Calculated properties

Task: estimate the optB88-vdW result for LaHCl2 (R3m).
Answer: cell volume per atom 22.6 Å³/atom

Task: estimate the GGA-PBEsol result for L12 Ru3Nb.
Answer: cell volume per atom 14.3 Å³/atom

Q: What does DFT-LDA give for NaIBr2 (C2/m)?
A: The cell volume per atom is 33.8 Å³/atom.

Q: What does PET-OMat-S (machine-learned potential) give for SrZn2GaSi (I4mm)?
A: The cell volume per atom is 20.0 Å³/atom.

Task: estimate the rVV10 result for Sn2TiS2Se4 (P-3m1).
Answer: cell volume per atom 24.7 Å³/atom

Q: What does GGA-PBEsol give for Hg2ZnS3 (Cc)?
A: The cell volume per atom is 23.1 Å³/atom.

Task: estimate the B3LYP+SOC result for Pb7S5Se2 (R-3m).
Answer: cell volume per atom 28.8 Å³/atom

Task: estimate the optB86b-vdW result for PdBa2Ge (R3m).
Answer: cell volume per atom 37.4 Å³/atom